Calculated properties

Compound & Space group & System & Functional & Remark & Result \\
\hline
tetragonal CaInPd$_{2}$ & P4/mmm & - & HSE12 & - & DOS within ~0.4 eV of E$_{F}$ 0.245 states/eV per atom \\
orthorhombic NbMo$_{3}$ & Immm & - & r2SCAN & - & DOS within ~0.4 eV of E$_{F}$ 0.516 states/eV per atom \\
rhombohedral MgScCuAg$_{3}$ & R3m & - & HSE06 & - & DOS within ~0.4 eV of E$_{F}$ 0.434 states/eV per atom; shear modulus (VRH average) 38.45 GPa; Hill-averaged Young's modulus 100.2 GPa; maximum phonon frequency at Γ (simulation cell) 257.4 cm⁻¹; energy of mixing ΔE$_{mix}$ (reference states: MgScCu$_{4}$ and MgScAg$_{4}$, both in space group F$\bar{4}$3m) 15.46 meV per atom; Poisson's ratio ν$_{H}$ in the Hill approximation 0.302 \\
tetragonal Sn$_{2}$PbSi & I$\bar{4}$2d & - & MS2 & - & DOS within ~0.4 eV of E$_{F}$ 0.090 states/eV per atom \\
rhombohedral PtNi$_{3}$ & R$\bar{3}$m & - & PBEsol & - & DOS within ~0.4 eV of E$_{F}$ 1.520 states/eV per atom; near-E$_{F}$ spin polarization -49.37 %; maximum phonon frequency at Γ (simulation cell) 274.8 cm⁻¹; maximum spin magnetic moment on a single atom 0.663 μ_B \\
rhombohedral Ti$_{2}$NbV$_{3}$N$_{6}$ & R3 & - & MS-PBEl & - & DOS within ~0.4 eV of E$_{F}$ 0.544 states/eV per atom \\
trigonal V$_{3}$PtS$_{3}$Se$_{5}$ & P3m1 & fixed Sn$_{3}$PtS$_{3}$Se$_{5}$ cell & vdW-DF2 & - & DOS within ~0.4 eV of E$_{F}$ 0.882 states/eV per atom; near-E$_{F}$ spin polarization 74.78 %; maximum spin magnetic moment on a single atom 1.579 μ_B \\
orthorhombic ZrMoS$_{4}$ & Pmmn & ε = +3.6% along [100], all other strain components zero & r2SCAN+D3(BJ) & - & DOS within ~0.4 eV of E$_{F}$ 0.565 states/eV per atom; strain energy 13.28 meV per atom; stress along the uniaxial loading direction (positive for tension) 5.478 GPa \\
orthorhombic GdLuCo$_{2}$Si$_{2}$ & Imma & - & PBEsol & - & DOS within ~0.4 eV of E$_{F}$ 0.786 states/eV per atom; near-E$_{F}$ spin polarization 8.84 %; shear modulus (VRH average) 59.34 GPa; Hill-averaged Young's modulus 149.7 GPa; maximum phonon frequency at Γ (simulation cell) 373.3 cm⁻¹; maximum spin magnetic moment on a single atom 7.074 μ_B \\
monoclinic NbVAu$_{2}$Al$_{2}$ & C2/m & - & PBEsol & - & DOS within ~0.4 eV of E$_{F}$ 0.762 states/eV per atom; near-E$_{F}$ spin polarization 16.23 %; maximum phonon frequency at Γ (simulation cell) 329.8 cm⁻¹; maximum spin magnetic moment on a single atom 1.713 μ_B; energy of mixing ΔE$_{mix}$ (reference states: NbAuAl and VAuAl, both in space group P63/mmc) -14.92 meV per atom \\
tetragonal Sc$_{2}$MnNiAu$_{8}$ & I4/mmm & - & optB86b-vdW+SOC & - & DOS within ~0.4 eV of E$_{F}$ 0.545 states/eV per atom; maximum spin magnetic moment on a single atom 3.822 μ_B; maximum absolute m$_{orb}$ over all atomic sites 0.010 μ_B \\
orthorhombic CaMgRh$_{2}$N$_{2}$ & Fmmm & - & r2SCAN & - & DOS within ~0.4 eV of E$_{F}$ 0.390 states/eV per atom; maximum phonon frequency at Γ (simulation cell) 875.9 cm⁻¹; energy of mixing ΔE$_{mix}$ (reference states: CaRhN and MgRhN, both in space group P42/mmc) 12.31 meV per atom \\
Y2Mn3RuSi4 & C222 & - & r2SCAN+rVV10 & - & DOS within ~0.4 eV of E$_{F}$ 0.482 states/eV per atom; near-E$_{F}$ spin polarization -10.04 %; maximum spin magnetic moment on a single atom 2.881 μ_B; energy of mixing ΔE$_{mix}$ (reference states: YMn$_{2}$Si$_{2}$ and YRu$_{2}$Si$_{2}$, both in space group I4/mmm) -6.609 meV per atom \\
hexagonal TiCoGe & P$\bar{6}$m2 & - & r2SCAN+rVV10 & - & DOS within ~0.4 eV of E$_{F}$ 0.577 states/eV per atom; near-E$_{F}$ spin polarization 8.01 %; maximum spin magnetic moment on a single atom 0.849 μ_B \\
W3Te4 & P63/m & -1.5% uniaxial strain along [1-100] & PBEsol & - & DOS within ~0.4 eV of E$_{F}$ 0.568 states/eV per atom; strain energy 1.632 meV per atom; stress along the uniaxial loading direction (positive for tension) -1.527 GPa \\
Y2ScPt6Pd3 & C2/m & - & r2SCAN+SOC & - & DOS within ~0.4 eV of E$_{F}$ 0.664 states/eV per atom \\
monoclinic HfTaSi$_{2}$O$_{7}$ & C2 & - & AM05 & - & DOS within ~0.4 eV of E$_{F}$ 0.256 states/eV per atom \\
cubic SnSe$_{2}$ & Pa$\bar{3}$ & - & r2SCAN & doubtful & DOS within ~0.4 eV of E$_{F}$ 0.399 states/eV per atom \\
orthorhombic Mo$_{3}$WIr$_{2}$Cu$_{2}$ & C222 & - & TM & - & DOS within ~0.4 eV of E$_{F}$ 0.946 states/eV per atom \\
tetragonal Ca$_{8}$SnGeP$_{2}$ & I4/mmm & - & WC & - & DOS within ~0.4 eV of E$_{F}$ 0.402 states/eV per atom \\
rhombohedral TiRu$_{2}$Al & R$\bar{3}$m & fixed MnRu$_{2}$Al cell & MS2 & - & DOS within ~0.4 eV of E$_{F}$ 0.765 states/eV per atom \\
monoclinic Nb$_{10}$SnPb & C2/m & uniaxially strained by -1.5% along [100] & HSE06 & - & DOS within ~0.4 eV of E$_{F}$ 0.628 states/eV per atom; strain energy 1.982 meV per atom; stress along the uniaxial loading direction (positive for tension) -2.086 GPa \\
tetragonal LaRu$_{2}$Si$_{2}$N & I4/mmm & - & PBEsol & - & DOS within ~0.4 eV of E$_{F}$ 0.387 states/eV per atom \\
hexagonal Ba$_{2}$Ga$_{3}$Si & P6/mmm & - & rSCAN & - & DOS within ~0.4 eV of E$_{F}$ 0.434 states/eV per atom \\